Simulation summary

DFT-PBE gives fcc Nb (remark: doubtful: the cell is unstable against strain in DFT) an elastic constant C11 of -17.93 GPa, an elastic constant C12 of 255.8 GPa and an elastic constant C44 of -51.51 GPa.

PET-OMat-S+D3(BJ) (machine-learned potential) predicts that HgPbI₄ in P3m1, #156 has an elastic constant C11 of 20.53 GPa, an elastic constant C12 of 20.24 GPa, an elastic constant C13 of 8.75 GPa, an elastic constant C33 of 20.21 GPa and an elastic constant C44 of 2.47 GPa.

PET-OMAD-S (machine-learned potential) gives B1-MoN in Fm3̄m, #225 (remark: doubtful: the cell is unstable against strain in DFT) an elastic constant C11 of 497.0 GPa, an elastic constant C12 of 163.8 GPa and an elastic constant C44 of -23.15 GPa.

MACE-MPA-0 (machine-learned potential) gives Ag in Im3̄m, #229 an elastic constant C11 of 76.21 GPa, an elastic constant C12 of 81.25 GPa and an elastic constant C44 of 56.65 GPa.